r2SCAN run on BAs (F-43m), in tension along [111], other stresses relaxed finished: B-As bond length (most elongated bond of this type) under a tensile strain of 0% = 2.072 angstrom, B-As bond length (most elongated bond of this type) under a tensile strain of 1% = 2.089 angstrom, B-As bond length (most elongated bond of this type) under a tensile strain of 2.5% = 2.114 angstrom, B-As bond length (most elongated bond of this type) under a tensile strain of 5% = 2.161 angstrom, B-As bond length (most elongated bond of this type) under a tensile strain of 7.5% = 2.214 angstrom, B-As bond length (most elongated bond of this type) under a tensile strain of 10% = 2.274 angstrom